LaIrGe (I41md) / isotropic Eliashberg theory in r2SCAN / Tc (iso. Eliashberg, r2SCAN): 0.0 K; vs measured: superconducting temperature = 1.64 K (tI12 (LaPtSi))
LaRu2Al2B (#123) / isotropic Eliashberg theory in r2SCAN / Tc (iso. Eliashberg, r2SCAN): 0.0 K
D022 TaPd3 (I4/mmm) / isotropic Eliashberg theory in r2SCAN / Tc (iso. Eliashberg, r2SCAN): 0.0 K
LiAlB4 (#191) / isotropic Eliashberg theory in r2SCAN / Tc (iso. Eliashberg, r2SCAN): 12.8 K
CaRh2 (#227) / isotropic Eliashberg theory in r2SCAN / Tc (iso. Eliashberg, r2SCAN): 16.8 K; vs measured: superconducting temperature = 6.4 K (C15)
TiCu2Hg (#225) / isotropic Eliashberg theory in r2SCAN / Tc (iso. Eliashberg, r2SCAN): 0.0 K
AgCdAl8 (#160) / isotropic Eliashberg theory in r2SCAN / Tc (iso. Eliashberg, r2SCAN): 0.2 K
ScPdH3 (#63) / isotropic Eliashberg theory in r2SCAN / Tc (iso. Eliashberg, r2SCAN): 9.7 K